Computed values

## N on O's site in amorphous In-Ga-Zn oxide (In:Ga:Zn = 3:1:1), at an O site originally bonded to In at 2.09 Å, In at 2.12 Å, In at 2.15 Å
HSE06 (relaxed in HSE06) results
remark: a learned potential made the glass; not checked against measurements, and a related check on crystals missed; one site in one model
reaction energy ΔE for V_O (charge +2) + ½N$_2$ → filled site (charge -1) with E$_F$ at the conduction band minimum (negative if favourable): 1.83 eV

## Co(CO)⁻ + Cl dissociation channel of electron attachment to an isolated CoCl(CO) molecule
B2GP-PLYP-D3(BJ)//ωB97X-D3(BJ) results
remark: not checked against measurements
thermodynamic threshold energy at 0 K: 4.10 eV

## gas-phase dissociation AlMe2(dmp) → AlMe(dmp) + CH3, dmp: 3-dimethylaminopropyl
PBE0-D3(BJ)//ωB97X-D3(BJ) results
remark: not checked against measurements
energy required to break the bond at T = 0 K: 3.50 eV

## SiH3Cl adsorbed on Si-terminated tetragonal MoSi2(112)
rev-vdW-DF2 results
adsorption-induced change in zero-point energy: 0.02 eV
Bader charge on the adsorbate (net): -0.02 e
adsorption-induced work function change at a coverage of one adsorbate per 1.24 nm²: -0.19 eV
highest unscaled harmonic adsorbate frequency ω$_{max}$: 2195 cm-1

## a Ga vacancy near the interface of Al2O3 on GaN(0001), 4.2 Å into the GaN from interface 2, the N face, (000-1), of GaN against Al2O3, at a site bonded to 4 N
HSE06 hybrid DFT results
remark: one site in one model; this method missed its lab check
vertical CTL from q = -1 to q = -2 with respect to the GaN VBM: 2.45 eV
Franck-Condon relaxation energy in charge state -2 after the vertical transition from -1: 0.65 eV
vertical CTL from q = -2 to q = -1 with respect to the GaN VBM: 1.23 eV
Franck-Condon relaxation energy in charge state -1 after the vertical transition from -2: 0.57 eV
configuration-coordinate difference ΔQ between the -1 and -2 charge states: 1.8 amu^½ Å

## the reaction Mo((CH3)3CNH)((CH3)3CN)(NH2)* → Mo((CH3)3CNH2)((CH3)3CN)(NH)* on Mo/N-terminated β-Mo2N(001)
harmonic transition-state theory on optB88-vdW//rev-vdW-DF2 results
remark: the same calculation in rev-vdW-DF2 missed its lab check on barriers; the program warned about an electronic state
200 °C forward rate constant, log10(k/s⁻¹): -0.3
300 °C forward rate constant, log10(k/s⁻¹): 2.3
400 °C forward rate constant, log10(k/s⁻¹): 4.1

## GaN(10$\bar{1}$0) with all top-layer Ga and N atoms singly terminated by OH and H, respectively, etch step *Ga + *OH + HF(g) + H2O(g) → *Ga-F + H2O(g) + H2O(g) (HF turning OH into H2O, with H2O as the proton's relay), supercell cross-section 0.99 nm²
transition-state theory on RPBE//r²SCAN+rVV10 results
remark: not checked against measurements; the products lie above the transition state
base-10 logarithm of the first-order rate constant in s⁻¹ for reaction of the adsorbed reactant at 25 °C: 6.6
base-10 logarithm of the first-order rate constant in s⁻¹ for reaction of the adsorbed reactant at 250 °C: 9.0
base-10 logarithm of the first-order rate constant in s⁻¹ for reaction of the adsorbed reactant at 600 °C: 10.3

## Si(111) capped by a monolayer of H, one on each topmost Si, etch step (*Si)3SiH + CF2(g) → (*Si)2SiH-CF2-*Si (CF2 inserting into the Si-Si back bond), 1.15 nm^2 surface supercell
transition-state theory on RPBE//r²SCAN+rVV10 results
remark: r2SCAN+rVV10 missed its lab check on barriers
log10 of the rate of passing over the activation barrier in s⁻¹ per available site, gas reactant at 1 Torr, 25 °C: -15.9
log10 of the rate of passing over the activation barrier in s⁻¹ per available site, gas reactant at 1 Torr, 250 °C: -8.7
log10 of the rate of passing over the activation barrier in s⁻¹ per available site, gas reactant at 1 Torr, 600 °C: -4.7

## elementary step SiCl$_3$OC(CH$_3$)(CHC(CH$_3$)(O))* → SiCl$_2$OC(CH$_3$)(CHC(CH$_3$)(O))* + Cl* over the Si-terminated CoSi$_2$(111) slab
optB88-vdW//rev-vdW-DF2 results
remark: not checked against measurements; a lower, chelated state may have been missed
Δ$_r$E for separately adsorbed species: -0.67 eV

## HCO adsorbed on Rh(111) precovered with 7.9 O per nm², 1.01 nm² cell
RPBE//rev-vdW-DF2 results
remark: the same calculation in rev-vdW-DF2 missed its lab check on clean surfaces; the layer rearranges into a higher form than its reference, and a lower one may exist; an adsorbed state may be short-lived; the search may have missed a lower arrangement of the layer
adsorption energy penalty vs. the clean surface (positive = weaker binding): 0.94 eV

## ring-opening step cyclo[CCCH(O)CCHCH]* -> CCHCHCCCHO* on the Mo(111) surface
r²SCAN+rVV10//rev-vdW-DF2 results
remark: not checked against measurements
Δ$_r$E for separately adsorbed species: -1.34 eV

## dehydrated a-SiO$_2$ (strained, exposed Si sites, 1.4 free OH nm⁻²), C atom (bonded to H and 2 C) of intact adsorbed acetylacetone (enol), surface concentration Γ = 0.69 nm⁻²
HSE06 ΔSCF on r²SCAN+rVV10 geometries results
remark: not checked against measurements; one small patch, and a learned potential made the glass; the surface is metastable, as it has a lower form; at best metastable, as a reacted form is lower
C 1s core-level shift (CLS) referenced to the C with H and 2 C as bonded neighbors in an isolated Hacac molecule: 0.98 eV

## amorphous Al2O3 on amorphous InGaZnO4, Zn atom (bonded to 4 O at 1.93 to 2.09 Å; 2.1 Å from the defect's centre; 6.8 Å into the amorphous InGaZnO4 from the interface) at an O vacancy (charge +2; 6.4 Å into the amorphous InGaZnO4 from the interface) in a stack
r²SCAN ΔSCF on HSE06 geometries results
remark: atoms' shifts narrowly missed their lab check; one small model of the interface; includes a wider rearrangement of the stack; atoms move off their sites; the defect has rebonded away from its first site
Zn 2p XPS peak shift toward higher binding energy from the average position inside the amorphous InGaZnO$_4$ before the defect is introduced: 0.41 eV

## gas-phase reaction TaI5 + HF → TaFI4 + HI
transition-state theory on r²SCAN-D4//PBE0-D3(BJ) results
remark: not checked against measurements; the barrier from the reactants' complex may be much higher
log10 k$_{eff}$ (s⁻¹) per molecule at 100 Pa co-reactant pressure and 200 °C: 3.6
log10 k$_{eff}$ (s⁻¹) per molecule at 100 Pa co-reactant pressure and 300 °C: 3.5
log10 k$_{eff}$ (s⁻¹) per molecule at 100 Pa co-reactant pressure and 400 °C: 3.4

## dissociation of V(O)H$_2$ into VH$_2$ and O in the gas phase
PBE0-D3(BJ)//ωB97X-D3(BJ) results
remark: not checked against measurements
energy required to break the bond at T = 0 K: 6.02 eV

## As dangling bond (back-bonds to one As, one Ga and one In) near Al$_2$O$_3$ on In$_{0.5}$Ga$_{0.5}$As(001) with an As-terminated surface, 1.4 Å into the In0.5Ga0.5As from interface 2, the lower As-terminated (001) face of In0.5Ga0.5As against Al2O3, total charge 0, reaction: among the atoms of As• + H2O, a step that breaks O-H and forms As-H
HISS + transition-state theory with a kT/h prefactor results
remark: one path at one site in one model; a more direct path may be much lower; not checked against measurements
log10 of the ZPE-corrected reverse rate constant in s⁻¹ at 125 °C: 8.8
log10 of the ZPE-corrected reverse rate constant in s⁻¹ at 400 °C: 10.7

## gaseous Pt(MeCp)Me, name: methyl(methylcyclopentadienyl)platinum
ωB97M-V//ωB97X-D3(BJ) results
remark: not checked against measurements; a ground state's spin is unsure
first vertical ionization energy: 7.47 eV
adiabatic ionisation energy: 6.83 eV
EA_v: 0.88 eV
adiabatic EA (anion rearranges during geometry optimization): 1.50 eV

## amorphous multicomponent oxide with In, Ga and Zn cations in a mole ratio of 1:1:2, In atom (with a share of the trapped electrons; neighbours O at 2.20, 2.24, 2.27 and 2.33 Å; nearest metal Zn at 2.77 Å; 1.72 Å from the defect) at an O vacancy (charge 0; the missing O was bonded to 2 In and 2 Zn; nearest metals Zn at 1.7 Å, In at 1.7 Å, In at 2.3 Å, Zn at 3.0 Å and Ga at 3.5 Å)
LAK on r²SCAN geometries results
remark: such values missed their lab check, which had only other elements; a learned potential made the glass; the structure isn't a minimum in HSE06; the sign means little, as η is near 1
quadrupole coupling constant C_Q of ¹¹⁵In: 204 MHz
asymmetry parameter η of the electric field gradient tensor: 0.92

## monoclinic ordered Hf$_{0.5}$Zr$_{0.5}$O$_2$ (Pc), Mn in an interstitial position, ordered alloy, lowest-energy configuration along the migration path
r2SCAN meta-GGA results
remark: a rival form or path lies close; the supercell may bias an open shell's anisotropy; not checked against measurements
minimum eigenvalue of the elastic dipole tensor P(q = +3), electron chemical potential at the VBM (positive for a defect that expands the host): 13.2 eV
intermediate principal double-force moment of the defect (elastic dipole, positive = expansive), charge +3, Fermi level at the top of the valence band: 16.0 eV
highest principal component of the elastic dipole tensor, P$_{max}$ (charge state +3, Fermi level at the valence band maximum, positive for expansion of the host): 33.0 eV

## an isolated pair of neutral Ge and Kr atoms, lowest electronic state found, head-on collision, by centre-of-mass energy
scalar-relativistic r²SCAN results
remark: not checked against measurements
closest-approach distance at 1000 eV: 0.609 angstrom
closest-approach distance at 3000 eV: 0.423 angstrom

## cubic LiIrIn$_2$ (Fm$\bar{3}$m)
PBEsol + Boltzmann transport results
remark: the same calculation in r2SCAN missed its lab check
ρ$_{ph}$(295 K): 8.75 μΩ cm
ρ$_{ph}$(373 K): 11.2 μΩ cm
ρ$_{ph}$(673 K): 20.4 μΩ cm

## aqueous reaction HOOCCOOH + Al(OH)2(OAl(OH)2(H2O))(H2O) → Al(OH)2(OC(O)(C(O)(OH)))(H2O) + Al(OH)3(H2O), 1 M in pure H2O, no dissociation, no explicit solvent waters
PBE0-D3(BJ)/SMD//B3LYP-D4 results
remark: checked against only a few measurements
free energy of reaction ΔG$_r$ (T = 25 °C): 17.2 kJ mol⁻¹

## Mg-substituted polar orthorhombic HfO$_2$ with Mg on 3.12% of cation sites and 1.56% of the O sites vacant to compensate it, Hf$_{31}$MgO$_{63}$ SQS (one configuration), (111) film strained biaxially by 0%, collective polarization reversal, o-t-o path
r2SCAN meta-GGA results
remark: the same calculation in r2SCAN+rVV10 missed its lab check; the tetragonal structure is distorted; real films switch at far lower fields
E$_c$,int from the path's maximum slope, forward direction: 17.4 MV/cm
intrinsic E$_c$ from the steepest slope of the path (backward): 14.8 MV/cm

## the reaction RuF5* + SiCl3* → RuF4* + SiCl3F* on Ru/Si-terminated CsCl-type RuSi(110)
r²SCAN+rVV10//rev-vdW-DF2 results
remark: the same calculation in rev-vdW-DF2 missed its lab check; only an estimate, as no saddle converged; further bonds break past the saddle
activation energy relative to the separately adsorbed reactants: 1.15 eV